{"compound": "Y4CuZn", "space_group": "P4/mmm, No. 123", "method": "r²SCAN", "cell volume per atom [A^3/atom]": 25.7}
{"compound": "RaAu2F8", "space_group": "I-4", "method": "r²SCAN", "cell volume per atom [A^3/atom]": 17.1}
{"compound": "Mn3Co2", "space_group": "R-3m, No. 166", "method": "r²SCAN", "cell volume per atom [A^3/atom]": 12.3}
{"compound": "Co3NiRh4", "space_group": "I4/mmm, No. 139", "method": "r²SCAN", "cell volume per atom [A^3/atom]": 12.7}